First-principles data

According to r²SCAN+rVV10, rock-salt YAs [Fm-3m] has a magnetization M of 0.00 μ_B/atom. According to r²SCAN+rVV10, Au4PCl [C2/m] has a V/N of 22.1 A^3/atom.